DFT results

formula & space group & system & method & remark & result \\
\hline
Sr2Bi2O7 & Imma & -2.4% uniaxial strain along [001] & CHGNet 0.3.0 (machine-learned potential) & - & lowest zone-center optical phonon frequency (negative if imaginary) -62.05 cm-1 \\
MgZn3SSe3 & P3m1 & - & PBEsol & - & lowest zone-center optical phonon frequency (negative if imaginary) 37.66 cm-1; relative permittivity ε$_{r}$ (electronic contribution, averaged over directions) 6.316; directionally averaged long-wavelength refractive index 2.513; optical birefringence (extraordinary minus ordinary) -0.012 \\
CoAgSn4 & P4/mmm & on the lattice of CoCuSn4 & HSE06 & - & lowest zone-center optical phonon frequency (negative if imaginary) 74.15 cm-1 \\
barium lithium silver phosphide (Ba$_{4}$Li$_{3}$AgP$_{4}$) & Imm2 & - & PBEsol & - & lowest zone-center optical phonon frequency (negative if imaginary) 63.98 cm-1 \\
LaAg$_{5}$ intermetallic & F$\bar{4}$3m & - & MACE-MPA-0 (machine-learned potential) & - & lowest zone-center optical phonon frequency (negative if imaginary) 49.02 cm-1 \\
Cd$_{2}$PCl$_{2}$ & C2/m & - & MACE-MPA-0 (machine-learned potential) & doubtful: it relaxed to a cell whose proportions differ from the given one's by over 8% & lowest zone-center optical phonon frequency (negative if imaginary) -37.67 cm-1 \\
HfAuSn & F-43m & - & HSE06 & - & lowest zone-center optical phonon frequency (negative if imaginary) 128.5 cm-1 \\
LuSeF & P4/nmm & - & r2SCAN & - & lowest zone-center optical phonon frequency (negative if imaginary) 70.51 cm-1; isotropic average of the lattice thermal conductivity tensor at 300 K 2.873 W/(m·K); lattice thermal conductivity κ$_{⊥}$ (normal to c) at 300 K 3.480 W/(m·K); κ$_{L}$,c(300 K) 1.659 W/(m·K); average lattice thermal conductivity of the isotopically pure crystal at 300 K 2.896 W/(m·K) \\
CdSiN2 & I-42d & at 15 GPa & LDA & - & lowest zone-center optical phonon frequency (negative if imaginary) 130.2 cm-1; relative permittivity ε$_{r}$ (electronic contribution, averaged over directions) 5.550; directionally averaged long-wavelength refractive index 2.356; optical birefringence (extraordinary minus ordinary) -0.069 \\
strontium palladium gallium phosphide (SrPd$_{2}$GaP) & I4mm & - & PBEsol & - & lowest zone-center optical phonon frequency (negative if imaginary) 76.42 cm-1 \\
yttrium hafnium phosphide (Y$_{2}$HfP$_{3}$) & P$\bar{3}$m1 & - & HSE06 & - & lowest zone-center optical phonon frequency (negative if imaginary) 98.81 cm-1 \\
iron cobalt germanide (Fe$_{2}$CoGe) & P4/mmm & biaxial ε$_{∥}$ = +0.5%, (100) plane & r2SCAN & - & lowest zone-center optical phonon frequency (negative if imaginary) 159.8 cm-1 \\
SrCaPtAl & R3m & - & SevenNet-l3i5 (machine-learned potential) & - & lowest zone-center optical phonon frequency (negative if imaginary) 72.48 cm-1 \\
ScAgGa intermetallic & P$\bar{6}$m2 & - & PET-OMat-S (machine-learned potential) & - & lowest zone-center optical phonon frequency (negative if imaginary) 90.73 cm-1 \\
GaSF & R3m & external pressure of 4 GPa & rVV10 & - & lowest zone-center optical phonon frequency (negative if imaginary) 115.3 cm-1 \\
CdO & Fm-3m & +1.2% biaxial strain in the (001) plane & r2SCAN & - & lowest zone-center optical phonon frequency (negative if imaginary) 231.0 cm-1 \\